We ran r2SCAN on r2SCAN+rVV10 geometries on an Al atom (bonded to 2 C and Cl, and to O of the surface) of intact adsorbed AlMe2Cl on Mo(110)-(2×1) with 0.5 ML of O in threefold hollow sites (coverage 0.89 per nm²) (remark: at best metastable, as a reacted form is lower) and found that its net Bader charge of the aluminum atom in the ground state is 2.31 e, its Bader charge on Al in the core-hole state, including the charge of the hole is 2.41 e and its screening electrons gained by the adsorbate with the core hole (Bader count, which overstates charge transfer) is 0.40.

When Al_{Ti} in titanium silicon carbide (#194) (the lowest of the inequivalent sites) is calculated with r²SCAN, the QTAIM atomic charge q(Al) is 2.30 e, the magnetic moment on the Al atom is 0.0 μB, the V_rel is -0.3 Å³ and the shortest Al-C interatomic distance is 2.04 Å.

When Ge on Al's site in alpha-Al2O3 (R-3c) (charge -1, atom: Al with 6 O at 1.90 to 1.93 Å, 2.8 Å from the defect) is calculated with r²SCAN, the net Bader charge on Al in the ground state is 2.53 e and the shift in the QTAIM atomic charge of Al from its value in the defect-free crystal is 0.01 e.

When Al migration by the vacancy mechanism in Nb (Im-3m) (on Nb's site, paired with a vacancy of Nb) is calculated with r²SCAN, the Bader charge of Al in the lowest-energy configuration is -0.36 e, the magnetic moment of Al in the lowest-energy state is 0.0 μB, the defect-induced volume change upon relaxation, lowest-energy state is -11.1 Å³ and the nearest aluminum-niobium separation in the lowest-energy state is 2.83 Å.

We ran r²SCAN on iron monoaluminide (#221) and found that its Bader charge of Al (on the site beside 8 Fe and 6 Al) is 1.93 e and its Bader charge of Fe (on the site beside 8 Al and 6 Fe) is -1.93 e.

We ran r2SCAN on r2SCAN+rVV10 geometries on a surface Al atom (bonded to 3 N, and to C of the adsorbate; level with the adsorbate-free surface's top heavy atom) beside reacted AlMe3 (split into C2H6Al (on Al and N) and CH3 (on Al)) on pristine AlN (10-10) facet (coverage 1.08 per nm²) (remark: other products may be lower) and found that its net Bader charge of the aluminum atom in the ground state is 2.39 e and its Bader charge on Al in the core-hole state, including the charge of the hole is 2.61 e.

We ran r²SCAN on one additional Al atom in normal-density a-SiO₂ (bond-switching model) (charge +1, mean over cells) (remark: the glass is a bond-switching model) and found that its Q_Bader(Al) at the initial minimum of the migration path is 2.59 e, its total magnetization at the starting point of the migration path is 0 μB, its NN distance of Al (initial state, IS, of the migration path) is 1.67 Å and its host strain energy at the start of the migration path is 10.27 eV.

When a surface Al atom (bonded to 6 Ru and 3 Al, and to 2 C of the adsorbate; 0.3 Å below the adsorbate-free surface's top heavy atom) beside reacted HfCp(NMe2)3 (split into C11H22HfN3 (on Al and Ru) and H (on Ru)) on pristine RuAl (110) facet (coverage 1.00 per nm²) is calculated with r2SCAN on r2SCAN+rVV10 geometries (remark: other products may be lower), the net Bader charge of the aluminum atom in the ground state is 2.07 e and the Bader charge on Al in the core-hole state, including the charge of the hole is 0.86 e.

When a surface Al atom (bonded to 6 Ni and 4 Al, and to O of the adsorbate; 0.1 Å above the adsorbate-free surface's top heavy atom) beside intact adsorbed H2O on pristine NiAl (110) facet (coverage 1.08 per nm²) is calculated with r2SCAN on r2SCAN+rVV10 geometries, the net Bader charge of the aluminum atom in the ground state is 1.75 e and the Bader charge on Al in the core-hole state, including the charge of the hole is 0.30 e.

We ran r2SCAN+rVV10 on one Al atom on free-standing monolayer h-BN with a Stone-Wales defect (where it lands from below) (remark: the atom heals the defect) and found that its electrons lost by Al according to Bader charge analysis is 0.63 e, its Hirshfeld magnetic moment of Al is 0.34 μB, its total spin moment of the cell is 1 μB, its nearest-neighbour Al–N distance is 2.28 Å and its nearest-neighbour Al–B distance is 2.40 Å.

When a surface Al atom (bonded to Al, and to 2 O, Cl and Mo of the adsorbate; 2.0 Å above the adsorbate-free surface's top heavy atom) beside the adsorbed product of the step MoO2Cl* → MoO2* + Cl* (earlier: MoO2Cl2 dissociates at its bond to Cl) on clean Al(111) surface (coverage 0.91 per nm²) is calculated with r2SCAN on r2SCAN+rVV10 geometries (remark: the product may have lower forms), the net Bader charge of the aluminum atom in the ground state is 2.30 e and the Bader charge on Al in the core-hole state, including the charge of the hole is 1.92 e.

We ran r²SCAN on an extra Al atom in densified amorphous SiO2 (charge +1, mean over cells) (remark: the glass is a bond-switching model) and found that its Q_Bader(Al) at the initial minimum of the migration path is 2.50 e, its total magnetization at the starting point of the migration path is 0 μB, its NN distance of Al (initial state, IS, of the migration path) is 1.70 Å and its host strain energy at the start of the migration path is 8.78 eV.